Simulation summary

Within r2SCAN meta-GGA, an O atom (bonded to 1 Ga and 2 Zn; 3.79 Å from the defect) at interstitial H (charge -1; as a hydroxyl; nearest metals Zn at 2.5 Å, In at 2.6 Å, Zn at 2.6 Å, In at 3.0 Å and Zn at 3.0 Å) in low-density non-crystalline InGaZnO4 (mass density 4.75 g/cm³) (remark: not checked against measurements; a learned potential made the glass; it may ionize in a larger cell; metals trap two of the electrons, and in HSE06 such forms are almost never as stable as charge +1; without the cell's charged background, about 0.2 eV higher per unit of positive charge; with the core hole its sign may differ) is found to have an initial-state O 1s binding-energy shift (relative to its element's mean in the defect-free film) of -0.70 eV and an initial-state O 1s binding-energy shift (relative to the same atom without the defect) of -0.04 eV.